Simulation summary

HISS + transition-state theory with r²SCAN prefactors predicts that H at an interstitial site in low-density amorphous InGaZnO₄, ρ = 4.75 g cm⁻³ (remark: a learned potential made the glass; the activation energy is too high, to judge by measurements) has a standard deviation over samples of the activation energy of the defect's diffusivity (charge +1, 100 to 400 °C) of 0.29 eV.